Computed values

crystal & system & method & remark & result \\
\hline
diamond-cubic Ge & complex of N at a substitutional site and Sb at a substitutional site, at the measured lattice, charge 0, atom: N with 3 Ge at 1.94 to 1.95 Å, part of the defect & r2SCAN ΔSCF & such values missed their lab check; one k-point can split like atoms by about 0.3 eV & N 1s XPS chemical shift vs. N on the Ge site (q = -1) 0.23 eV; initial-state contribution to the N 1s core-level shift relative to substitutional N on the Ge site in charge state -1 0.20 eV; final-state contribution to the N 1s core-level shift relative to N on the Ge site in charge state -1 0.03 eV \\
atomic Cl on the Si-terminated hexagonal MoSi2(10-11) surface & 1.4 Cl/nm², most stable site & RPBE on rescaled rev-vdW-DF2 geometries & the same calculation in rev-vdW-DF2 missed its lab check on pure metals & chemisorption energy of Cl relative to HCl(g) − ½ H$_2$(g), negative if exothermic -0.81 eV \\